{"formula": "gas-phase ion-pair formation e⁻ + Ti(iPr)Cl3 → Ti(iPr)Cl2⁺ + Cl⁻ + e⁻", "xc": "ωB97M-V//ωB97X-D3(BJ)", "remark": "not checked against measurements", "0 K thermochemical threshold energy [eV]": 8.08}
{"formula": "ferroelectric o-phase (Pca21) Hf0.5Zr0.5O2 (111) layer between two grounded Ru (0001) contacts", "case": "6 cation planes thick, ordered alloy, hcp Ru strained to fit the film, abrupt single-domain model, polarization counted from cubic fluorite, with Y in place of all the outermost cations and 1/2 O removed for each outermost cation at its top interface, polarized away from the top interface", "xc": "PBEsol on r²SCAN+rVV10 geometries", "remark": "the same calculation in HSE06 missed its lab check", "E_C − E_F at the interface that the polarisation points away from [eV]": 2.23, "electron Schottky barrier height with polarization pointing toward the interface [eV]": 1.71, "p-type Schottky barrier with polarisation pointing away from the interface [eV]": 1.78, "hole Schottky barrier height with polarization pointing toward the interface [eV]": 2.30}
{"formula": "the gas-phase dissociative ionization e⁻ + SiMe2(OH) → SiMe2 + OH⁺ + 2 e⁻", "xc": "r²SCAN-D4//ωB97X-D3(BJ)", "remark": "not checked against measurements", "0 K thermochemical threshold energy [eV]": 17.50}
{"formula": "Cr_Se in free-standing monolayer 2H-WSe2", "xc": "r²SCAN+rVV10", "remark": "such values missed their lab check", "E(+1/0) - E_VBM [eV]": 0.18, "E_CBM - E(+1/0) [eV]": 1.52, "(+1/0) charge transition level relative to the vacuum level [eV]": -5.17, "E(0/-1) - E_VBM [eV]": 1.16, "E_CBM - E(0/-1) [eV]": 0.54, "(0/-1) charge transition level relative to the vacuum level [eV]": -4.19}
{"formula": "hydroxylated β-Ga2O3(010), with 5.8 terminal OH and 5.8 bridging OH per nm²", "case": "band of the O-H stretch of hydrogen-bonded OH bonded to two Ga (the 2nd highest in wavenumber of 4 such; 2 modes per cell), 1.4 nm² cell", "xc": "PBEsol", "bond length averaged over the stretching bonds [Å]": 1.027}
{"formula": "loss of one Cl atom from adsorbed SiH2Cl2 to the surface, forming SiH2Cl* and Cl*, on Si-terminated Mo5Si3(110)", "xc": "harmonic transition-state theory on rev-vdW-DF2", "remark": "this method missed its lab check on barriers; it probably has a faster way to split", "200 °C forward rate constant, log10(k/s⁻¹)": 1.5, "300 °C forward rate constant, log10(k/s⁻¹)": 3.4, "400 °C forward rate constant, log10(k/s⁻¹)": 4.8, "log10 of the site-normalized backward rate constant in s⁻¹ at unit coverages, 300 °C": -4.1, "common logarithm of the reaction probability per molecule striking the surface from the gas at 300 °C": -1.4}
{"formula": "bare Cu(111) surface", "case": "reaction [C2H3O2]* + Ta(NMe2)5 → NMe2* + [C2H3O2]Ta(NMe2)4* (Ta(NMe2)5 = pentakis(dimethylamido)tantalum) at a full inhibitor layer of acetic acid (bound by AcOH → C2H3O2* + ½ H2; 6.7 per nm²), less one molecule per cell,, 1.48 nm² cell, gas at 10 Pa", "xc": "transition-state theory on optB88-vdW//r²SCAN+rVV10", "remark": "not checked against measurements; a surface atom is drawn up, over an unknown barrier; from a constrained structure, not a true saddle; the constraint may raise the top; with estimated vibrations", "decadic logarithm of the rate coefficient in s⁻¹ for reaction out of the adsorbed state at 250 °C": 0.2}
{"formula": "ScF3(100) at its fivefold site", "case": "reaction Sc(OCH3)3* → Sc vacancy + Sc(OCH3)3(g) at a top Sc atom (originally bonded to 5 F), 1.62 nm² cell", "xc": "RPBE//r²SCAN+rVV10", "remark": "not checked against measurements; a state may be metastable; the vacancy's form may be peculiar to r2SCAN+rVV10", "desorption energy of the etching product [eV]": 3.39}
{"formula": "substitutional N at the O site in low-density amorphous InGaZnO4 (ρ = 5.53 g/cm³)", "case": "at an O site originally bonded to Ga at 1.88 Å, Zn at 1.96 Å, Zn at 2.03 Å, Zn at 2.12 Å", "xc": "HSE06 (relaxed in HSE06)", "remark": "a learned potential made the glass; not checked against measurements, and a related check on crystals missed; the RPA puts such levels lower in energy; one site in one model; includes a lasting rearrangement of the glass", "E_CBM - E(+1/-1) [eV]": 0.74}
{"formula": "zincite (ZnO)", "case": "In_{Zn}, with the pure elements as reservoirs", "xc": "r²SCAN with HSE06 band edges", "remark": "not checked against measurements", "E_form (E_F at midgap) [eV]": -0.54, "energetically most favorable charge state, Fermi level halfway between VBM and CBM [e]": 1}
{"formula": "bare (100) surface of TiN", "case": "ordered monolayer of the phosphonic acid C12H11O3P (R-PO(OH)2 → RPO3H* + ½ H2, R = biphenyl-4-yl), 3.74 molecules per nm², 1 per cell", "xc": "rev-vdW-DF2", "remark": "this kind of calculation missed its lab check", "SAM thickness (uncoated surface's top atom to molecules' top atom, H atoms excluded) [Å]": 10.1}
{"formula": "single Ga adatom on free-standing monolayer h-BN with a six-atom ring vacancy", "xc": "r²SCAN+rVV10", "remark": "this method missed its lab check", "binding energy at the most stable site, relative to the free atom (positive = bound) [eV]": 4.54, "most favorable site energy measured from bulk gallium [eV]": -1.51, "energy at the most stable site relative to an adatom on the pristine sheet [eV]": -4.22}
{"formula": "CuAl2", "sg": "I4/mcm", "case": "Zr_{Cu}, rich limits set by the pure elements or spontaneous vacancies, ignoring other compounds", "xc": "r2SCAN", "remark": "not checked against measurements", "Zr impurity formation energy in the Cu-rich limit, referenced to bulk Zr [eV]": 1.90, "Zr impurity formation energy in the Al-rich limit, referenced to bulk Zr [eV]": 1.41}
{"formula": "CHC adsorbed on Ru(10-11)", "xc": "optB88-vdW//rev-vdW-DF2", "remark": "the same calculation in rev-vdW-DF2 missed its lab check", "ΔE_f [CH4(g)/H2(g) reference] [eV]": 1.66}
{"formula": "antipolar orthorhombic (Pbca) Hf0.5Zr0.5O2 with Sc on 6.25% of the cation sites, compensating vacancies on 1.56% of the O sites and uncompensated vacancies on 1.56% of the O sites", "case": "stress-free, one quasi-random Hf15Zr15Sc2O62 cell", "xc": "PBEsol", "remark": "not checked against measurements", "energy relative to the polar orthorhombic Pca2_1 phase [meV per formula unit]": -12.4}
{"formula": "amorphous Si3N4 with 4.3 NH2 and 4.3 NH per nm²", "case": "reaction [C4H8O]* + Mo(CO)6 → [C4H8O]Mo(CO)5* + CO at a full inhibitor layer of butanal (bound by butanal → C4H8O*; 0.9 per nm²), 1.16 nm² cell", "xc": "HSE06-D3(BJ)//r²SCAN+rVV10", "remark": "not checked against measurements; its edge-sharing tetrahedra may be unusually reactive; one patch of a glass that a learned potential made; the slab has a lower form", "reaction energy before product desorption, relative to the separated reactants [eV]": 1.38}
{"formula": "wurtzite AlN", "sg": "P63mc", "case": "As_{Al}, charge -2, As relaxed off the site", "xc": "r2SCAN", "As–N distance for the 2 nearest N atoms among the neighbors of As and of its initial site [Å]": 2.01, "As–N bond-stretching force constant k (2 closest N among the neighbours of As and of its original site) [eV/Å²]": 7.2, "interatomic distance from As to its 3rd nearest N among the neighbours of As and of its original site [Å]": 2.50, "longitudinal spring constant between arsenic and its 3rd nearest nitrogen atom among the neighbors of its relaxed and initial positions [eV/Å²]": 1.2, "interatomic distance between As and the 4th nearest of the nitrogen atoms neighboring it or its starting position [Å]": 2.85, "k_stretch(As–N) for the 4th closest N to As among those adjacent to it or to its initial site [eV/Å²]": 2.4}
{"formula": "a-SiN:H ([H] = 20 at.%, cell composition Si44N62H26)", "case": "one NH3 molecule", "xc": "transition-state theory on r²SCAN on r²SCAN+rVV10 geometries", "remark": "not checked against measurements; the glass is a bond-switching model; for the intact gas, which may also react with the glass; uncertain by an order of magnitude or more; a real film may be far more permeable; in some cells a lower path may be missing", "log10 permeability in mol/(m s Pa) at 200 °C (dilute-gas limit, median of 5 cells)": -39.0, "log10 permeability in mol/(m s Pa) at 400 °C (dilute-gas limit, median of 5 cells)": -32.3}
{"formula": "rearranged OH-terminated amorphous SiO2 after adsorption of 5.5 HF/nm²", "case": "1.45 nm² cell", "xc": "r²SCAN+rVV10", "remark": "a rebuilt layer, which a real surface needn't reach; from a provisional projection; one patch of a glass that a learned potential made", "average ICOHP of the intact Si–O back bonds before surface modification (lifted surface Si bonded to 3 added F) [eV]": -9.05, "⟨ICOHP⟩ of intact Si–O back bonds after modification (lifted surface Si carrying 3 added F) [eV]": -8.43}
{"formula": "ferroelectric LiNbO3", "sg": "R3c", "case": "Cu on Li's site", "xc": "HSE06", "remark": "less sure for a partly filled d or f shell; a charge may not be stable; the carriers may be the host's own; the host's gap is unsure; this method missed its lab check", "E(+4/+3) - E_VBM [eV]": 0.22, "E_CBM - E(+4/+3) [eV]": 5.01, "E(+3/+2) - E_VBM [eV]": 0.36, "E_CBM - E(+3/+2) [eV]": 4.87}
{"formula": "gaseous SnH2(OMe2)⁻", "case": "doublet, in loosely held pieces, anion of: (dimethyl ether)dihydridotin", "xc": "ωB97X-D3(BJ)", "zero point energy (ZPE) [eV]": 2.464}
{"formula": "the reaction Al(N(CH3)2)(Me-amd)* → Al(N(CH3)2)* + Me-amd* on Al-terminated RuAl(100)", "case": "Me-amd: N,N'-dimethylacetamidinate", "xc": "RPBE//rev-vdW-DF2", "remark": "this method puts whole depositions too far uphill", "reaction energy with each species adsorbed separately [eV]": -0.60}
{"formula": "α-Al2O3", "sg": "R-3c", "case": "As on Al's site, charge -2, As relaxed off the site, no free-carrier scattering, averaged over directions", "xc": "HSE06 (partly with r²SCAN force constants) + T-matrix and Boltzmann transport", "remark": "the same calculation in r2SCAN missed its lab check on dopants that give free carriers; the defect's scattering is probably a little low", "phonon thermal conductivity at 300 K and a defect density of 1 × 10¹⁷ cm⁻³ [W/(m·K)]": 37.3, "phonon heat conductivity for 1 × 10¹⁸ defects per cubic centimetre at 300 K [W/(m·K)]": 37.0, "k_L (300 K, defect conc. 1e19 cm⁻³) [W/(m·K)]": 34.7, "300 K lattice thermal conductivity at a defect density of 1E20 cm-3 [W/(m·K)]": 24.2, "phononic thermal conductivity at 300 K with 1 × 10²¹ defects per cubic centimetre [W/(m·K)]": 11.0}
{"formula": "Heusler ScCu2In", "sg": "Fm-3m", "case": "r2SCAN structure", "xc": "r2SCAN", "ballistic-limit conductance per cross-sectional area, current crossing the (001) plane [×10¹⁵ S/m²]": 0.532, "ballistic-limit conductance per cross-sectional area, current crossing the (110) plane [×10¹⁵ S/m²]": 0.543, "ballistic-limit conductance per cross-sectional area, current crossing the (111) plane [×10¹⁵ S/m²]": 0.580}